{"compound": "clean copper (111) surface", "system": "reaction IiPr → C9H15N2* + H* (by C-H scission; IiPr = 1,3-diisopropylimidazol-2-ylidene), in-plane cell area 1.48 nm², pressure of the gas 10 Pa", "method": "transition-state theory on optB88-vdW//r2SCAN+rVV10", "remark": "r2SCAN+rVV10 missed its lab check on sticking probabilities", "kB T² d ln k/dT for the reaction from the adsorbed state at 250 °C [eV]": 1.41, "decadic logarithm of the rate coefficient in s⁻¹ for reaction out of the adsorbed state at 250 °C": -1.0, "log10 kr (reverse reaction, kr in s⁻¹) at 250 °C": 6.3, "base-10 logarithm of the reactive sticking coefficient, 250 °C": -0.1}
{"compound": "wurtzite AlN with Gd on 8.33% of the cation sites", "system": "(0001) film at +2% biaxial strain, one quasi-random Al44Gd4N48 cell, uniform polarization reversal through the layered hexagonal structure", "method": "r2SCAN+rVV10", "remark": "not checked against measurements", "barrier height for polarization switching [meV per formula unit]": 288.0, "E_reversed − E_initial (dopants fixed in place) [meV per formula unit]": 0.7}
{"compound": "polar o-ZrO₂ with 3.12% of the cations replaced by Sr and 1.56% of the O sites left vacant as compensation", "system": "coherent with the (111) plane of the polar phase at +2% biaxial strain, in its own most stable orientation, one SQS supercell (Zr₃₁SrO₆₃)", "method": "r2SCAN+rVV10", "remark": "not checked against measurements", "smallest pseudocubic lattice constant [Å]": 5.107, "second-longest pseudocubic lattice parameter [Å]": 5.138, "longest edge of the pseudocubic cell [Å]": 5.326}
{"compound": "gas-phase reaction TeHMe → TeMe + H", "method": "ωB97M(2)//PBE0-D3(BJ)", "remark": "spin-orbit coupling is treated only roughly", "DH_298 (bond dissociation enthalpy) [kJ mol⁻¹]": 268.1}